Calculations on a freestanding Hf₀.₅Zr₀.₅O₂ membrane with (111) faces and 8 cation layers, derived from the monoclinic P21/c polymorph (plane-by-plane Hf/Zr ordering, uncovered surfaces) with r2SCAN+rVV10 (remark: not checked against measurements) yield an average surface M–O_2c bond length of 2.00 Å, an average net atomic charge (Bader) of surface oxygen with 2 cation neighbors of -1.26 e, an average surface M–O_3c bond length of 2.15 Å, an average net atomic charge (Bader) of surface oxygen with 3 cation neighbors of -1.33 e, an average surface M–O_4c bond length of 2.21 Å and an average net atomic charge (Bader) of surface oxygen with 4 cation neighbors of -1.35 e.

With r2SCAN+rVV10, we obtain for a freestanding HfO₂ membrane with (010) faces and 8 cation layers, derived from the monoclinic P21/c polymorph (bare surfaces) (remark: not checked against measurements) an average surface M–O_2c bond length of 1.98 Å, an average net atomic charge (Bader) of surface oxygen with 2 cation neighbors of -1.24 e, an average surface M–O_4c bond length of 2.22 Å and an average net atomic charge (Bader) of surface oxygen with 4 cation neighbors of -1.37 e.

Calculations on a freestanding ZrO₂ membrane with (010) faces and 6 cation layers, derived from the monoclinic P21/c polymorph (bare surfaces) with r2SCAN+rVV10 (remark: not checked against measurements) yield an average surface M–O_2c bond length of 1.99 Å, an average net atomic charge (Bader) of surface oxygen with 2 cation neighbors of -1.24 e, an average surface M–O_4c bond length of 2.24 Å and an average net atomic charge (Bader) of surface oxygen with 4 cation neighbors of -1.38 e.

With r2SCAN+rVV10, we obtain for a free-standing (100) film of 6 cation layers cut from brookite (Pbca) TiO2 (indexed on a 9.2 × 5.4 × 5.1 Å cell, at +2% biaxial strain, bare) (remark: not checked against measurements) an average surface M–O_2c bond length of 1.83 Å, an average net atomic charge (Bader) of surface oxygen with 2 cation neighbors of -1.06 e, an average surface M–O_3c bond length of 1.95 Å and an average net atomic charge (Bader) of surface oxygen with 3 cation neighbors of -1.17 e.